Relaxed structures from a DFT study of Hf on Al's site next to interstitial H in LaAlO3 (R-3c)

They can include metastable forms and reference structures, such as a clean host or a free molecule. Learned potentials proposed many of the starting structures, and made any amorphous part.

A periodic cell (Al31HHfLa32O96), relaxed in r2SCAN:
161
Lattice="0 0 -13.1111 0 -12.3986 4.3704 -10.7375 6.1993 4.3704" pbc="T T T"
Al -2.672 -1.542 -10.926
O -0.116 -4.607 -9.909
O -2.79 0.061 -9.909
O -1.222 -7.012 -9.755
La -2.663 -4.656 -9.828
O -3.941 -2.383 -9.767
O -1.256 -2.148 -9.813
La -0.021 0.001 -9.826
O -6.605 2.268 -9.753
Al -2.668 -7.733 -8.748
Al -5.366 -3.096 -8.718
La -0.006 -6.178 -7.668
O -1.423 -3.816 -7.731
La -2.679 -1.551 -7.656
O -4.133 0.855 -7.745
La -5.369 3.089 -7.662
O -9.474 5.278 -7.669
La -2.674 -10.822 -7.63
O -1.449 -8.667 -7.625
O -2.573 -6.236 -7.598
O -4.113 -4.019 -7.644
O -5.263 -1.592 -7.585
O -6.807 0.615 -7.645
O -1.445 0.61 -7.645
La -10.729 3.102 -7.647
O -7.942 3.059 -7.602
Al -5.366 -9.29 -6.553
Al -0.002 -9.291 -6.564
Al -8.049 -4.642 -6.559
Al -2.672 -4.646 -6.57
Al -5.36 0.005 -6.573
Al -8.074 4.628 -6.55
O -2.741 -3.04 -5.574
O -3.92 -9.889 -5.462
O -5.482 -7.699 -5.535
La -2.672 -7.736 -5.471
O -0.082 -7.686 -5.524
O -6.618 -5.265 -5.463
O -1.251 -5.262 -5.465
La -5.352 -3.107 -5.5
O -8.165 -3.043 -5.54
O -9.287 -0.597 -5.495
O -3.901 -0.587 -5.506
La -8.051 1.563 -5.475
O -5.455 1.607 -5.546
O -1.235 -10.13 -5.384
O -9.303 -5.489 -5.417
O -3.915 -5.512 -5.437
O -6.597 -0.846 -5.388
O -1.231 -0.819 -5.382
O -9.321 3.724 -5.443
Al -2.681 -10.84 -4.371
Al -5.355 -6.213 -4.387
Al -0.013 -6.174 -4.365
Al -8.09 -1.526 -4.39
Al -2.666 -1.533 -4.396
Al -10.736 3.098 -4.38
O -4.089 -2.286 -3.486
O -1.429 -6.903 -3.354
O -9.55 -2.221 -3.38
La -5.355 0.093 -3.359
O -6.788 2.389 -3.355
O -4.103 -7.167 -3.303
O -6.803 -6.891 -3.311
La -8.111 -4.714 -3.282
O -5.163 -4.735 -3.293
La -2.653 -4.647 -3.307
O -1.43 -2.466 -3.275
O -6.939 -2.445 -3.267
O -9.484 2.189 -3.279
O -4.096 2.209 -3.286
La -8.064 4.642 -3.288
O -2.556 -9.353 -3.201
O -10.645 -4.688 -3.227
O -7.983 -0.016 -3.219
O -2.617 -0.032 -3.189
O -10.623 4.612 -3.219
Al -2.667 -7.746 -2.197
Al -8.047 1.578 -2.191
Hf -5.436 -3.051 -2.072
O -5.082 -1.13 -1.393
O -0.105 -10.787 -1.166
O -2.783 -6.132 -1.18
O -6.722 -4.442 -1.236
O -0.072 -1.495 -1.168
O -8.155 3.17 -1.172
La -2.662 -10.828 -1.104
O -6.628 -8.396 -1.097
O -1.24 -8.347 -1.094
O -8.331 -6.295 -1.062
La -5.327 -6.304 -1.089
O -9.296 -3.72 -1.118
La -8.182 -1.453 -1.072
La -2.631 -1.461 -1.08
O -6.625 0.983 -1.079
La -10.724 3.115 -1.099
O -3.923 -8.585 -1.035
O -1.227 -3.93 -1.013
O -3.874 -3.69 -0.971
O -9.319 0.764 -1.014
O -3.873 0.952 -0.909
H -6.382 -2.51 -0.537
Al -5.361 -9.293 -0.007
Al -8.079 -4.711 -0.006
Al -2.648 -4.651 0.032
Al -5.327 0.074 -0.011
O -1.419 -10.014 1.006
O -9.513 -5.324 1.049
O -6.779 -0.707 0.984
O -1.417 -0.709 1.022
O -9.484 3.945 1.014
O -5.264 -7.791 1.146
La -2.671 -7.748 1.092
O -6.819 -5.597 1.126
O -1.417 -5.599 1.081
O -4.1 -5.368 1.056
O -7.937 -3.166 1.134
La -10.729 -3.105 1.091
O -9.478 -0.915 1.084
O -4.097 -0.926 1.079
La -8.035 1.564 1.09
O -6.802 3.72 1.096
O -2.535 -3.161 1.215
La -5.344 -3.118 1.249
O -10.647 1.511 1.163
O -5.287 1.506 1.207
Al -2.664 -10.803 2.192
Al -10.736 -6.189 2.186
Al -5.368 -6.209 2.189
Al -8.034 -1.551 2.159
Al -10.731 3.108 2.183
O -2.699 -9.175 3.164
O -5.474 -4.616 3.247
O -8.131 0.049 3.193
O -1.232 -11.472 3.258
La -5.343 -9.278 3.278
La 0.001 -9.284 3.27
O -9.298 -6.802 3.274
O -3.932 -6.818 3.281
La -8.058 -4.65 3.268
O -9.291 -2.382 3.327
O -6.612 -2.171 3.271
La -10.721 0.014 3.271
La -5.362 0.019 3.266
O -9.286 2.484 3.259
O -6.604 -7.044 3.355
Al -8.046 -7.742 4.364
Al -10.727 -3.092 4.361
Al -8.045 1.554 4.361
O -4.117 -8.463 5.379
O -9.476 -4.028 5.446
O -6.798 -3.796 5.404
O -9.487 0.849 5.376
La -10.726 -6.189 5.459
O -7.943 -6.24 5.524
La -5.367 -6.203 5.455
O -10.623 -1.598 5.527
La -8.052 -1.552 5.453
Al -10.727 0.006 6.545
La -8.052 -7.746 7.641
Al -10.729 -6.194 8.73
